Simulation summary

| formula | case | functional | remark | result |
|---|---|---|---|---|
| 8-formula-unit perovskite SrTiO3 cell containing 1 Mg in place of Ti and 1 vacant O site | space group P1, fully optimized lattice, most stable atomic arrangement found | r²SCAN+rVV10 | not checked against measurements; its symmetry isn't settled | largest displacement of O from its ideal site 0.23 Å |
| amorphous In-Ga-Zn-O (In:Ga:Zn = 1:1:2) | In atom (bonded to 5 O at 2.08 to 2.16 Å), sample 3, generated by quenching, no defect introduced | HSE06 on r²SCAN geometries | such values missed their lab check, which had only other elements; a learned potential made the glass | quadrupole coupling C_Q of ¹¹⁵In 113 MHz |